First-principles data

crystal & symmetry & case & theory & result \\
\hline
Pb2MgO5 (lead magnesium oxide) & No. 63 & substitutional antimony on the lead site & the study of a defect (r2SCAN, against HSE06's band edges) & mid-gap defect formation energy in the most favourable chemical-potential limit -0.75 eV; formation energy of the defect on its preferred site (Fermi level at midgap, most favourable chemical potentials) -0.75 eV \\
MgB7 (magnesium boride) & No. 74 & nitrogen interstitial defect & the study of a defect (r2SCAN, against HSE06's band edges) & mid-gap defect formation energy in the most favourable chemical-potential limit 4.35 eV; ΔEf of the interstitial (EF at mid-gap, μ of the pure element) 1.11 eV \\
wurtzite GaN & - & silver interstitial defect & the study of a defect (r2SCAN, against HSE06's band edges) & mid-gap defect formation energy in the most favourable chemical-potential limit 6.80 eV; ΔEf of the interstitial (EF at mid-gap, μ of the pure element) 6.80 eV \\
γ-TeO2 & No. 19 & hydrogen interstitial defect & the study of a defect (r2SCAN, against HSE06's band edges) & mid-gap defect formation energy in the most favourable chemical-potential limit 0.50 eV \\
Te2O5 & P21 & Sb on Te's site & the study of a defect (r2SCAN, against HSE06's band edges, with one trapped carrier's self-interaction removed) & mid-gap defect formation energy in the most favourable chemical-potential limit 0.66 eV \\
AgPS & No. 62 & cobalt interstitial defect & the study of a defect (r2SCAN, against HSE06's band edges) & mid-gap defect formation energy in the most favourable chemical-potential limit 2.70 eV; ΔEf of the interstitial (EF at mid-gap, μ of the pure element) 0.89 eV \\
Ag2HgSiTe4 & No. 121 & substitutional zirconium on the silver site & the study of a defect (r2SCAN+rVV10, against HSE06's band edges) & mid-gap defect formation energy in the most favourable chemical-potential limit 2.66 eV \\
Ca3Mg9Al8Si12O48 & C2 & interstitial F & the study of a defect (r2SCAN, against HSE06's band edges, with one trapped carrier's self-interaction removed) & mid-gap defect formation energy in the most favourable chemical-potential limit 2.50 eV; E_f(F_i) at EF = E_VBM + Eg/2 with μ_F at its elemental value -0.90 eV \\
3C-SiC & No. 216 & substitutional boron on the silicon site & the study of a defect (r2SCAN, against HSE06's band edges) & mid-gap defect formation energy in the most favourable chemical-potential limit 1.92 eV \\
AgHg2GaS4 (silver mercury gallium sulfide) & No. 121 & sodium interstitial defect & the study of a defect (r2SCAN, against HSE06's band edges) & mid-gap defect formation energy in the most favourable chemical-potential limit 0.50 eV; ΔEf of the interstitial (EF at mid-gap, μ of the pure element) -1.50 eV \\
Ge2TeSe & Pm & interstitial Cl & the study of a defect (r2SCAN+rVV10, against HSE06's band edges) & mid-gap defect formation energy in the most favourable chemical-potential limit 1.63 eV; ΔEf of the interstitial (EF at mid-gap, μ of the pure element) 0.20 eV \\
Sb2Te3 & No. 12 & chlorine interstitial defect & the study of a defect (r2SCAN+rVV10, against HSE06's band edges) & mid-gap defect formation energy in the most favourable chemical-potential limit 1.17 eV; ΔEf of the interstitial (EF at mid-gap, μ of the pure element) -0.25 eV \\